DFT results

CoNi2Au6Ga6 (R3) / PBEsol / mean atomic volume: 16 Å³ per atom
Hg6ZnCdTe8 (P1) / PET-MAD-S 1.6+D3(BJ) (machine-learned potential) / E_f: -0.3 eV/atom
TlNiGaF6(11-20) slab (P312), 7.8-Å-thick slab / r²SCAN+rVV10 / max. atomic spin moment m_s: 1.759 μ_B
D019 Ti3In / rSCAN / DOS near E_F (about ±0.4 eV): 1.145 states/eV per atom